Calculated properties

- HCOOH* → HCO* + OH* on N(CH₃)₂-precovered Mo(321) (3.6 N(CH₃)₂/nm²), supercell area of 1.11 nm²: rev-vdW-DF2 (remark: not checked against measurements) energy of reaction with all species adsorbed separately -1.67 eV
- CH₂CCHCO* dissociation to CHCCHCO* + H* on the RuAl(110) surface exposing both Al and Ru: optB88-vdW//rev-vdW-DF2 (remark: not checked against measurements) energy of reaction with all species adsorbed separately -0.58 eV
- the reaction Rh(acac)(cod)* + O* → Rh(cyclo[CCH2CH2CHCHCH2CH2CH])(acac)* + OH* on Rh(100), acac: acetylacetonate, cod: 1,5-cyclooctadiene: r2SCAN+rVV10//rev-vdW-DF2 (remark: this method puts whole depositions too far uphill) energy of reaction with all species adsorbed separately -0.75 eV
- the reaction cyclo[CH(SiI3)CHCHCHCH]* → cyclo[CH(SiI2)CHCHCHCH]* + I* on Co/Si-terminated CoSi2(110): r2SCAN+rVV10//rev-vdW-DF2 (remark: not checked against measurements) energy of reaction with all species adsorbed separately -1.71 eV
- CH₂CCHC* dissociation to CHCCHC* + H* over Si-terminated HfSi(210) (lattice constants b < c < a): r2SCAN+rVV10//rev-vdW-DF2 (remark: not checked against measurements) energy of reaction with all species adsorbed separately 0.69 eV
- H₂O₂* dissociation to 2 OH* on the Ir(111) surface covered with 7.8 CO per nm², supercell area of 1.03 nm²: r2SCAN+rVV10//rev-vdW-DF2 (remark: not checked against measurements) energy of reaction with all species adsorbed separately -2.33 eV
- AlH(CH₃)₂Cl* → AlH(CH₃)₂* + Cl* on Al/Cu-terminated θ-CuAl₂(101): optB88-vdW//rev-vdW-DF2 (remark: this method puts whole depositions too far uphill; a bond is so stretched that an adsorbate may be little more than its pieces) energy of reaction with all species adsorbed separately 0.02 eV
- α-cristobalite SiO2(101) with 4.9 single silanols per nm², reaction O-Al(NMe2)2* + NH3 → O-Al(NH2)(NMe2)* + HNMe2 (co-reactant's ligand exchange; following O-H* + Al(NMe2)3 → O-Al(NMe2)2* + HNMe2; the grafted Al is bonded to one O and one OH of the surface), 1.63 nm² cell: rev-vdW-DF2//r2SCAN+rVV10 (remark: not checked against measurements) reaction energy after byproduct desorption, relative to the separated reactants 0.82 eV, ΔE from infinitely separated reactants to infinitely separated products for the best of the sites tested 0.01 eV, energy change on going from infinitely separated reactants to surface-bound products, before any desorb -0.98 eV, energy required to desorb the gaseous product 1.79 eV
- the reaction CH3NC(CH3)O* → CH3C(O)NCH2* + H* on Co(0001): r2SCAN+rVV10//rev-vdW-DF2 (remark: not checked against measurements) energy of reaction with all species adsorbed separately 0.21 eV
- the reaction Ni(CH3NC(CH3)NCH2)(Me-amd)* → Ni(Me-amd)* + CH3NC(CH3)NCH2* on Al-terminated NiAl(100), Me-amd: N,N'-dimethylacetamidinate: optB88-vdW//rev-vdW-DF2 (remark: this method puts whole depositions too far uphill) energy of reaction with all species adsorbed separately -0.58 eV
- 3C-SiC(001) (2×1), H-covered apart from the site, reaction F* + H* → HF(g) (recombinative desorption) at the two atoms of one dimer (Si-F and Si-H), 1.52 nm² supercell: r2SCAN+rVV10 (remark: not checked against measurements) reaction energy to the separated products 4.41 eV
- Ge/Si(001)-2×1 with its top layer made of Ge and nothing else adsorbed, reaction AsH* → As* + H* (decomposition of an adsorbed fragment; the group's H moves to a surface Ge atom that is bonded to its site) bridging neighbouring atoms of two dimers in one row (Ge and Ge), cell area 2.36 nm²: r2SCAN+rVV10 (remark: not checked against measurements) total-energy change on reaction 0.27 eV, reaction energy (to the product, at the best site found) -0.73 eV